DFT results

SevenNet-0 (machine-learned potential) predicts that VFeCoGa in F-43m has a cell volume per atom of 11.8 Å³ per atom.

PET-OMat-S (machine-learned potential) predicts that Cu₄Ag in C2/m has a cell volume per atom of 13.0 Å³ per atom.

GGA-PBEsol predicts that β-ZrMo₂O₈ ([001] axis strained uniaxially by -1.5%) (remark: without LO-TO splitting) has a top zone-centre optical mode of 1002 cm-1.

PET-OMat-S (machine-learned potential) predicts that Mg₂Si₂P₃As in C2 has a cell volume per atom of 21.9 Å³ per atom.

HSE gives CdSO₄ in Pmn2₁ (cell parameters taken from MgSO₄) a computed energy band gap of 6.01 eV.

GGA-PBEsol predicts that TaTiCN in R3m has a room-temperature resistivity of 14.6 μΩ cm.

GFN1-xTB (tight binding) gives InGaAlAs₃ in Cm a compression modulus of 60 GPa.

TASK predicts that KNbS₃ in Amm2 has a harmonic mean of the directional hole effective masses of 0.582 m0.

GGA-PBEsol predicts that LiHfRhSn in F-43m has a lowest q = 0 optical phonon frequency ν_opt (minus sign if imaginary) of 155.5 cm-1, a relative permittivity εr (electronic contribution, averaged over directions) of 17.12, a mean κ_lat (T = 300 K) of 17.62 W/m·K, a κl,avg (300 K, no isotope scattering) of 18.91 W/m·K, a mean long-wavelength refractive index of 4.137 and a ne − no of 0.000.

PBEsol+DMFT gives La2FeAlO6 in I4/m (+3% biaxial strain in the (001) plane) (remark: not the ground state) a long-time d-shell moment in the paramagnet (maximum over sites) of 4.690 μB and an instantaneous d-shell moment (maximum over sites) of 4.718 μB.

r²SCAN predicts that BaVN₃ in Cmcm (P = 4 GPa) has a mean density of states in a window of roughly ±0.2 eV centred on EF of 0.149 states/eV per atom.

PET-OMat-S (machine-learned potential) predicts that ZrW2MoSi8 in Pmmm has a G_Hill of 136.9 GPa, a VRH Young's modulus of 327.6 GPa, a Hill-averaged Poisson ratio of 0.197, a longitudinal sound speed in the polycrystalline material of 6.933 km s⁻¹, a speed of sound (shear waves, polycrystal) of 4.260 km s⁻¹ and a ΘD (elastic) of 576.6 K.